DFT results

When S on As's site with added H near the interface of Al2O3 on As-terminated In0.5Ga0.5As(001) (4.0 Å deep in In0.5Ga0.5As, interface 1, top As-terminated In0.5Ga0.5As(001)/Al2O3 interface) is calculated with hybrid DFT (HSE06) (remark: one site in one model; its depth differs with its charge; not checked against measurements), the H binding energy, E_F at the valence band top of In0.5Ga0.5As, reference interstitial H 9.1 Å into In0.5Ga0.5As, positive when bound is 0.13 eV.